Calculated properties

Crystal  Case  Method  Remark  Quadrupole coupling C_Q of ¹⁷O [MHz]  Field-gradient asymmetry η
amorphous InGaZnO4 quenched at 270 K/ps  O atom (bonded to 3 Ga at 1.82 to 2.09 Å), no defects, quench #3  DFT-r2SCAN  such values missed their lab check; a learned potential made the glass  5.13  0.06
amorphous oxide with a metal composition of In:Ga:Zn = 3:1:1  O atom (bonded to 4 In at 2.14 to 2.20 Å), no defects, quench #2  DFT-r2SCAN  such values missed their lab check; a learned potential made the glass; the sign means little, as η is near 1  -1.80  0.94